Computed values

Q: What does r2SCAN+rVV10 give for a surface Al atom (bonded to 9 Al, and to C of the adsorbate; 0.2 Å above the adsorbate-free surface's top heavy atom; one of 2 alike) beside intact adsorbed CF2 on clean (111) surface of aluminum (coverage 0.91 per nm²) (remark: at best metastable, as a reacted form is lower)?
A: The minimum Al–Al bond length is 2.79 Å, the maximum Al–Al bond length is 2.98 Å and the distance from surface Al to the bonded C atom of the adsorbate is 2.10 Å.